Calculations on the gas-phase reaction Al(CH2CHCH2)(CH3)2 → AlH(CH3)2 + CH2CCH2 with r²SCAN+rVV10//PBE0-D3(BJ) (remark: the same calculation in ωB97M-V missed its lab check on main-group barriers; the saddle lies below the separated products; a bond opens before this saddle, over an unknown barrier) yield a single-step activation enthalpy at 298 K of 173.6 kJ/mol. With PBEsol ΔSCF on r²SCAN geometries, we obtain for Bi on Zr's site in monoclinic ZrO2 [P21/c] (charge -1, atom: Zr with 7 O at 2.00 to 2.27 Å, 4.0 Å from the defect) (remark: such values missed their lab check, which had only other elements) an E_B(Zr 3d) − E_B(Zr 3d, perfect crystal) of -0.29 eV. Calculations on a C atom (in a molecule with no bond to the surface; bonded to 3 F and C) of intact adsorbed CF3COOH on amorphous SiO2 with 4.1 OH per nm² (coverage 0.69 per nm²) with r²SCAN+rVV10 (remark: one small patch, and a learned potential made the glass; the surface is metastable, as it has a lower form) yield a length of the shortest carbon–fluorine bond of 1.33 angstrom, a max. C-F bond distance of 1.34 angstrom, a C-C bond distance of 1.55 angstrom and a z − z(top heavy atom of the adsorbate-free surface) of -1.0 angstrom. With r²SCAN, we obtain for polar orthorhombic (Pca21) ZrO2 with Gd on 6.25% of the cation sites and compensating vacancies on 1.56% of the O sites ((111) epitaxial film, biaxial strain of +1%, alloy modelled by one Zr30Gd2O63 SQS, spatially uniform switching via a tetragonal structure) (remark: the same calculation in r2SCAN+rVV10 missed its lab check; the tetragonal structure is distorted; real films switch at far lower fields) an intrinsic coercive field for forward switching, from the steepest slope of the energy path of 7.0 MV/cm and a homogeneous-switching coercive field from the path's steepest slope, backward of 4.9 MV/cm. Calculations on the gas-phase dissociation PH(NHMe)2⁺ → PH(NHMe)⁺ + NHMe with ωB97M-V//ωB97X-D3(BJ) (remark: not checked against measurements) yield a 0 K dissociation energy of 2.37 eV. With optB88-vdW//r²SCAN+rVV10, we obtain for the reaction Hf(NMe2)4 → HfC8H24N4* (in which the surface's N-Si bond parts; Hf(NMe2)4 = tetrakis(dimethylamido)hafnium) on amorphous Si3N4, surface groups: 4.3 NH2/nm² + 4.3 NH/nm² (cell footprint 1.16 nm²) (remark: r2SCAN+rVV10 missed its lab check on barriers; its edge-sharing tetrahedra may be unusually reactive; one patch of a glass that a learned potential made; the adsorbed molecule has a nearly broken bond; the slab has a lower form) an activation barrier from the adsorbed state of 1.25 eV. Calculations on the Mn_Ni substitutional defect at the (110) twin boundary in MnP-type NiSi (Γ = 1/0.68 atoms/nm²) with GGA-PBEsol (remark: not checked against measurements) yield a min E_seg vs. substitutional solute in bulk NiSi (E_seg < 0: segregation favored) of -0.09 eV. Calculations on the gas-phase reaction Mg(SiH3)2 → Mg(SiH3) + SiH3 with PBE0-D3(BJ) (remark: not checked against measurements) yield a bond-breaking enthalpy at 298 K of 234.3 kJ/mol and an entropy change of the reaction at 298 K and 1 bar of 136 J/(mol K). With HSE06 + a hydrogenic model with r²SCAN's band mass, we obtain for the Cl(Se) defect in hexagonal CdSe (remark: spin-orbit coupling matters here, and is left out; this method missed its lab check) a trap level E_t − E_v (+1/0) of 1.57 eV and a trap depth E_c − E_t (+1/0) of 0.02 eV. Calculations on one Fe atom on free-standing monolayer 1H-NbS2 with two S vacancies, one in each face and as close as they can be (where it lands, in a periodic sheet of 46 atoms) with rev-vdW-DF2 yield a work function of the face carrying the atom of 6.00 eV. With r²SCAN+rVV10 with HSE06 band edges, we obtain for the Ce(W) defect in 2H-WS2 [P6_3/mmc] (remark: not converged with the cell's size; less sure for a partly filled d or f shell; a lower state may be missing; not checked against measurements) a trap level E_t − E_v (0/-1) of 0.34 eV and a trap depth E_c − E_t (0/-1) of 1.24 eV. Calculations on interstitial Zn in ferroelectric LiNbO3 [R3c] with HSE (remark: a lower state may be missing; the guest may have taken a host atom's site; this method missed its lab check on levels) yield a PL band width W(300 K) for hole capture by the +1 state of 0.43 eV. Calculations on the decomposition of surface-bound Al(N(CH3)2)(Me-amd) to adsorbed Al(N(CH3)2) and adsorbed N,N'-dimethylacetamidinate on the Al/Co-terminated (110) face of CoAl (Me-amd: N,N'-dimethylacetamidinate) with r²SCAN+rVV10//rev-vdW-DF2 (remark: the same calculation in rev-vdW-DF2 missed its lab check; the slab's lower magnetic state isn't used) yield a reaction barrier measured from the adsorbed reactant of 0.50 eV. With r²SCAN-D4//ωB97X-D3(BJ), we obtain for gaseous AlFI (name: fluoroiodoaluminium) (remark: not checked against measurements) a vertical IP of 8.67 eV, an electron affinity (vertical) of 1.65 eV, an EA (adiabatic) of 2.19 eV and an anion VDE of 2.59 eV. With HSE06-D3(BJ) on r²SCAN+rVV10 geometries, we obtain for a bilayer of WSSe (S-W-Se from the bottom) on MoSSe (S-Mo-Se from the bottom) in AbA BcB stacking (stacking listed bottom to top, anions in uppercase, layers strained to a common in-plane lattice constant) (remark: not checked against measurements) a potential step ΔV (upper minus lower vacuum) of 1446.5 mV. Calculations on the cleavage of the Si-O bond in the HSQ model cluster SiH2(OSiH3)-OSiH3 by aqueous F⁻ (explicit solvation by 3 further H2O, 1 mol dm⁻³ etchant, by an associative mechanism) with ωB97M-V/SMD//B3LYP-D4 (remark: this method missed its lab check; rough, as its top isn't a saddle) yield a ΔG‡ component at 25 °C from the electronic energy in vacuum of 138.9 kJ/mol, a ΔΔG‡_solv (continuum model, 25 °C) of -84.0 kJ/mol, a ZPE contribution to ΔG‡ at 25 °C of 9.0 kJ/mol, a thermal enthalpy term in the activation free energy at 25 °C of 0.8 kJ/mol and an entropy correction (-TΔS) to the Gibbs activation energy at 25 °C of 53.2 kJ/mol.